First-principles data

compound & case & functional & remark & ¹⁷O isotropic hyperfine coupling constant [MHz] & ¹⁷O dipolar hyperfine coupling T (A∥ = a$_{iso}$ + 2T) [MHz] \\
\hline
monoclinic HfO$_{2}$ & nearest-neighbor Nb$_{\mathrm{Hf}}$–O$_{\mathrm{i}}$ pair, charge -2, spin 1/2, about C1 symmetry, nucleus: O with 2 Hf at 2.02 to 2.10 Å and 1 Nb at 2.05 Å, 2.05 Å from the atom with the most spin & r2SCAN on HSE06 geometries & in a test radical the isotropic part was over 25% off the all-electron value & -0.52 & -4.22 \\